First-principles data

compound	system	functional	remark	chromium 2p3/2 core-electron binding energy shift (ΔCEBE) from Cr bonded to 6 C in gaseous Cr(CO)6 [eV]
β-Si3N4(0001) with 6.0 NH2 and 6.0 NH per nm²	Cr atom (in C5CrO5; bonded to 5 C, and to N of the surface) of the adsorbed product of the step Cr(CO)6 → Cr(CO)5* + CO, coverage 0.67 per nm²	PBEsol ΔSCF on r²SCAN+rVV10 geometries	not checked against measurements; the product may have lower forms; less sure for a transition metal in a compound	-2.69